optB88-vdW predicts that pre-perovskite lead titanium oxide (I4/m) (+2% uniaxial strain along [110]) has an electron effective mass of 1.08 m₀.